We ran r2SCAN+rVV10 on K10Po4Se in I4/m, tetragonal and found that its nearest-neighbour K–Se distance is 3.39 angstrom and its nearest-neighbour K–Po distance is 3.56 angstrom.
We ran r2SCAN meta-GGA on SrIrSn2Ge in I4mm, tetragonal and found that its nearest-neighbour Ir–Ge distance is 2.36 angstrom, its nearest-neighbour Ir–Sn distance is 2.64 angstrom and its nearest-neighbour Sr–Ge distance is 3.43 angstrom.
When Rb2ZrTe3 in C2/c, monoclinic is calculated with r2SCAN+rVV10, the nearest-neighbour Zr–Te distance is 2.69 angstrom and the nearest-neighbour Rb–Te distance is 3.61 angstrom.
We ran r2SCAN meta-GGA on FeIr5In4 in P4/mmm, tetragonal and found that its nearest-neighbour Fe–Ir distance is 2.60 angstrom and its nearest-neighbour Ir–In distance is 2.80 angstrom.
When LiSH in Pmc2_1, orthorhombic is calculated with r2SCAN meta-GGA, the nearest-neighbour H–S distance is 1.34 angstrom and the nearest-neighbour Li–S distance is 2.49 angstrom.
We ran r2SCAN meta-GGA on Cs2RbAsO4 in Imm2, orthorhombic and found that its nearest-neighbour As–O distance is 1.70 angstrom, its nearest-neighbour Rb–O distance is 2.63 angstrom and its nearest-neighbour Cs–O distance is 2.91 angstrom.
When LiPdCd in P3m1 is calculated with r2SCAN meta-GGA, the nearest-neighbour Li–Pd distance is 2.56 angstrom and the nearest-neighbour Li–Cd distance is 2.77 angstrom.
We ran r2SCAN+U on Ni15Ti4O24 in P-3m1, trigonal and found that its nearest-neighbour Ti–O distance is 1.83 angstrom and its nearest-neighbour Ni–O distance is 1.88 angstrom.